Within WC, Nb₃Ru₅Ni₄ in Pmmm ((100) in-plane biaxial strain of -3%) is found to have a density of states N(E) averaged over approximately EF ± 0.4 eV of 0.844 states/eV per atom.

TaHf₇N₄ in P3m1 ((0001) in-plane biaxial strain of +0.8%) was studied in PBEsol, where its density of states N(E) averaged over approximately EF ± 0.4 eV equals 0.594 states/eV per atom, its elastic strain energy equals 2.307 meV per atom and its average in-plane normal stress (+ tensile, − compressive) equals 3.123 GPa.